First-principles data

GGA-PBE predicts that ordered Hf₀.₅Ti₀.₅Si₂ (Amm2, No. 38) (uniaxial strain ∥ [100]: +2.4%) has a calculated VBM–CBM gap of 0.0 eV.
r2SCAN meta-GGA predicts that Fe1 O6 Sc1 Ti2 (R3, No. 146) has a DOS within ~0.2 eV of E_F of 0.230 states/eV per atom, a spin polarization near the Fermi level of -99.94 % and a largest local magnetic moment (spin contribution) of 3.629 μ_B.
SevenNet-0 (machine-learned potential) gives Au1 Cu1 Sn2 (Pmma, No. 51) (uniaxial strain ∥ [010]: -1.5%) a volume of 22 Å3/atom.
HSE06@PBE predicts that K1 Nb1 O3 (Pm, No. 6) has a calculated lowest direct bandgap of 4.631 eV.